Simulation summary

1. ordered IrSn0.5Ge0.5 (P-6m2), 1 + 1 superlattice: PBEsol density of states N(E) averaged over approximately EF ± 0.4 eV 0.370 states/eV per atom, Voigt–Reuss–Hill shear modulus 59.42 GPa, polycrystalline Young's modulus (Hill) 161.3 GPa, highest Γ-point phonon frequency of the simulation cell 193.2 cm⁻¹, Poisson's ratio (Voigt–Reuss–Hill average) 0.357, longitudinal sound velocity vl (polycrystalline) 4.434 km s⁻¹
2. Co1 Fe3 Pd2 (P2/m): vdW-DF2 (remark: doubtful: it includes the strain energy of another functional's geometry) formation enthalpy 0.10 eV/atom
3. Ag1 Au4 La1 (F-43m): WC density of states N(E) averaged over approximately EF ± 0.4 eV 0.504 states/eV per atom
4. C1 Cr1 Sn1 V1 (P-3m1): r²SCAN magnetic moment per atom 0.67 μB/atom
5. S1 Sc4 Se1 Te2 (R3m), 1 + 1 superlattice: r²SCAN formation enthalpy -1.65 eV/atom
6. MoAs2 (molybdenum diarsenide) (C2/m): rev-vdW-DF2 calculated bandgap energy 0.00 eV; vs experiment: band gap 0 eV (a metal, no gap)
7. Al1 Ta2 W1 (P4/mmm): HSE06 bulk elastic modulus 212 GPa
8. Ag1 Al2 Au1 (P-1), 2 + 2 superlattice: r²SCAN density of states N(E) averaged over approximately EF ± 0.4 eV 0.204 states/eV per atom
9. Cu3 Fe1 Se4 (P-43m): AM05 calculated bandgap energy 0.00 eV
10. Bi1 Ga2 Sb1 (P-4m2), 4 + 4 superlattice: PBEsol volume 30.1 A^3/atom
11. Co2Al2Ge (P-3m1): PBEsol density of states N(E) averaged over approximately EF ± 0.4 eV 0.615 states/eV per atom
12. AuInGeSe2S2 (C2), 1 + 1 superlattice: HSE06 calculated bandgap energy 1.61 eV
13. Mg1 Ni1 Pd1 Si2 Sr1 (P2/c), 2 + 2 superlattice: r²SCAN formation enthalpy -0.60 eV/atom
14. Ga1 Pd1 Zr1 (P63/mmc): LDA formation enthalpy -0.81 eV/atom
15. Mo2C (P-3m1): r2SCAN+SOC formation enthalpy -0.10 eV/atom; vs experiment: Mo2C (phase not stated): formation enthalpy -10.9 kcal/mol (298 K)
16. As2 Mo1 Nb1 (Pc), 2 + 2 superlattice: PBEsol calculated bandgap energy 0.00 eV
17. Sr6SnSiO2 (P4/mmm), 1 + 1 superlattice: MACE-MPA-0 (machine-learned potential) volume 26.6 A^3/atom
18. B3 Cr1 Mo1 (C2/m), 2 + 2 superlattice: PBEsol density ρ 7.016 g/cm³, average nearest-neighbor distance 1.935 Å, a-axis lattice constant 18.56 Å, lattice constant b 3.079 Å, c lattice constant 5.976 Å, conventional-cell β 90.23 deg
19. Cu1 Ga1 Hg2 S4 (I-42m): SevenNet-0 (machine-learned potential) formation enthalpy -0.34 eV/atom
20. Cs3 Rb3 Se5 Te1 (P31m), 1 + 1 superlattice: PET-OMat-S+D3(BJ) (machine-learned potential) formation enthalpy -0.92 eV/atom
21. AlSb (aluminum antimonide) (P42/mnm): PBEsol strong-absorption onset (α = 10 μm⁻¹) 2.095 eV, 589 nm reflectivity 41.47 %, refractive index n (λ = 589 nm) 4.563, absorption index k at 589 nm 0.484, refractive index n (λ = 193 nm) 0.684, absorption index k at 193 nm 2.206; vs experiment: AlSb (F-43m): refractive index 3.1 (at 10000 nm, 300 K, transmission and reflectance)
22. As1 In2 Li1 S2 (I-4m2): PBEsol volume 24.2 A^3/atom
23. Hf2 S7 Te1 Zr2 (Cm): r2SCAN+D3(BJ) average distance d_avg from Zr to the 6 nearest atoms 2.592 Å
24. ordered Hf0.5Zr0.5Nb (Cmm2): optB86b-vdW (remark: doubtful: it includes the strain energy of another functional's geometry) formation enthalpy 0.08 eV/atom